First-principles data

## indium aluminum arsenide InAl₂As₃ in I4̄m2, (100) slab, 6.1-Å-thick slab
DFT (LDA) results
ionization potential (IP): 5.31 eV

## Ni2GeSi in P21
PET-OMat-S (machine-learned potential) results
shear modulus (VRH average): 32.67 GPa
VRH Young's modulus: 91.11 GPa

## InGa₂PSb₂ in Imm2, (010) slab, 8.6-Å-thick slab
DFT-PBEsol results
EA: 4.34 eV

## B2 AuMg in Pm3̄m, (110) slab, 4.6-Å-thick slab
optB86b-vdW results
D(E) averaged from about 0.2 eV below to about 0.2 eV above E_F: 0.527 states/eV per atom

## tantalum tungsten molybdenum carbide Ta₂WMoC₄ in Amm2, V_C⁰ (next to 1 Mo, 3 Ta and 2 W), 24-atom supercell, referenced to the pure elements
DFT-PBEsol results
defect formation enthalpy ΔH_f: 1.40 eV

## ilmenite-type ZnSnO3 in R-3, (0001) surface, 4.8 Å film
WC results
remark: doubtful: it includes the strain energy of another functional's geometry
E_surf: 0.63 J/m²

## SnGeSe₄ in P3̄m1, Ga_Sn, 1/4 substitution
rev-vdW-DF2 results
unit cell dimension a: 3.764 Å
c: 11.46 Å
average distance from the dopant site to its 6 nearest neighbors: 2.627 Å
relative change in mean atomic volume: -3.812 %

## TiSi in Cmmm, Nb substituting for Ti, 1 in 16
MACE-MPA-0 (machine-learned potential) results
substitution energy E_sub: 0.39 eV